Computed values

CsGaH3 (space group R-3m) by r2SCAN → density ρ 2.99 g/cm^3, ΔE vs. competing phases 14 meV/atom, E_coh per atom 2.39 eV atom⁻¹
Sn3Sb2Te3 (space group P4/mmm) by PBE → total magnetic moment per atom 0.0 μ_B/atom
LiSc(CN2)2 (space group P2/m) by r2SCAN+D4 → cell volume per atom 11 Å³/atom
Ba2NiTiO6 (space group R-3m) by r2SCAN+rVV10 → cell volume per atom 13 Å³/atom